DFT results

TiNi₂Zn (space group P4/mmm) by HSE06 -> calculated energy band gap 0.0 eV
Au₃In (space group I4/mmm) by MS2 -> calculated energy band gap 0.0 eV
TaNiGa (space group Cmcm), -1% (010) biaxial strain by HSE06 -> calculated energy band gap 0.0 eV
Sr2CaPBi (space group P4/mmm), at 1.5 GPa by SOGGA -> calculated energy band gap 0.0 eV